1. trigonal Ga3Al3P2As4 in No. 156: r2SCAN computed smallest direct gap 1.437 eV
2. monoclinic AcInS2 in No. 11: r2SCANh computed smallest direct gap 2.346 eV
3. tetragonal BaYSe2F in No. 123, biaxial ε∥ = -3%, (001) plane: HISS computed smallest direct gap 3.088 eV
4. Rb2PdH6 in Fm-3m, +0.8% uniaxial strain along [110]: LDA computed smallest direct gap 3.200 eV
5. rhombohedral Ga2Al5As2Sb5 in No. 160, uniaxial strain ε = +2.4% along [0001]: HSE06 computed smallest direct gap 0.920 eV, energy relative to the unstrained cell 5.314 meV/atom, uniaxial stress, positive in tension 2.590 GPa
6. RbAgCdTe2 in I-4m2, on the lattice of RbNaCdTe2: DD-r2SCANH computed smallest direct gap 1.687 eV
7. orthorhombic Rb2NbSeBr3Cl2 in No. 42: HISS computed smallest direct gap 2.813 eV
8. Ag2PbO2 in C2/c, +1.2% biaxial strain in the (010) plane: DD-PBE0 computed smallest direct gap 2.578 eV
9. monoclinic CH5NO2 in No. 7: DD-RSH-CAM computed smallest direct gap 10.10 eV
10. triclinic LaIn2AuO6 in No. 2: r2SCAN0+SOC computed smallest direct gap 4.741 eV
11. Ba2PtH4 in I4/mmm, on the lattice of Sr2PtH4: mBEEF computed smallest direct gap 2.170 eV
12. stannite Ag2CdSnSe4, under biaxial strain of +4.5% in the (110) plane, other dimensions fixed: HSE06 computed smallest direct gap 0.642 eV, energy relative to the unstrained cell 33.77 meV/atom, mean in-plane stress, positive in tension 3.863 GPa
13. orthorhombic Ca2Al2S5 in No. 46: HSE06 computed smallest direct gap 2.203 eV, shear modulus (Hill average) 28.68 GPa, Young's modulus (Hill average) 75.34 GPa, Poisson's ratio (Hill average) 0.313, longitudinal speed of sound in a polycrystal 6.407 km/s, transverse speed of sound in a polycrystal 3.340 km/s
14. Zn7Se4S2Te in Cm, +5.4% shear strain between [001] and [010]: PBEsol computed smallest direct gap 0.854 eV
15. monoclinic ZrTeSe4 in No. 12: r2SCAN+D3(BJ) computed smallest direct gap 0.725 eV
16. monoclinic ordered Sc0.5In0.25Al0.25N in No. 12, uniaxial strain ε = -1.6% along [100]: HSE06 computed smallest direct gap 3.055 eV